DFT results

Compound	Space group	System	Method	Remark	Energy of substitution [eV]
cubic AlCuRhTi	F-43m, No. 216	Zn(Al), 1 in 8	rev-vdW-DF2	doubtful: it includes the strain energy of another functional's geometry	0.9
rhombohedral AlAg₂KF₆	R-3, No. 148	Cs(K), 1 in 4	optB88-vdW	doubtful: it includes the strain energy of another functional's geometry	0.3
orthorhombic CuPt₃Ba₂Ge₄	C222, No. 21	Al(Pt) (4-fold site), 1 in 9	r2SCAN+rVV10	-	0.6
triclinic Sc₃S₄	P-1, No. 2	P(S) (4-fold site), 1 in 16	BEEF-vdW	doubtful: it includes the strain energy of another functional's geometry	1.6
monoclinic Au₂InSb	Pm, No. 6	Zn(In), 1 in 8	PBEsol	-	0.4
tetragonal Cr₃V	P4/mmm, No. 123	Nb(V), 1 in 8	HSE06	-	1.0
antiperovskite AlY₃C	-	B(C), 1 in 8	optPBE-vdW	-	1.7
Ba2Pd5B4	C2/m	C substituting for B (9-fold site), 1 in 12	HSE06	doubtful: it includes the strain energy of another functional's geometry	0.6
stannite copper cadmium germanium selenide	-	Ta(Cd), 1 in 4	HSE06	-	1.8
hexagonal Al₃Ti₁₀Sb₃	P-62m, No. 189	Cd(Sb), 1 in 6	SCAN+rVV10	doubtful: it includes the strain energy of another functional's geometry	2.0
orthorhombic titanium monotelluride	Pnma, No. 62	Br(Te), 1 in 16	SevenNet-0 (machine-learned potential)	-	0.8
Mg₂SeI₂	-	Sb(Se) in a sheet, 1 in 7	PBEsol	-	3.0
hexagonal InAu₂Ca	P6₃/mmc, No. 194	Ga(In), 1 in 8	LDA	doubtful: it includes the strain energy of another functional's geometry	0.1
Mn5Si3-type Y₅Si₃	-	Na(Si), 1 in 12	r²SCAN	-	4.0
monoclinic ordered CdSe₀.₃₇₅Te₀.₆₂₅	Cm, No. 8	Zn(Cd) (site 5 of 5), 1 in 16	rMS-RPBEl	doubtful: it includes the strain energy of another functional's geometry	0.0
monoclinic ordered CdS₀.₇₅Te₀.₂₅	Cm, No. 8	Cl(Te), 1 in 4	SevenNet-l3i5 (machine-learned potential)	-	-0.9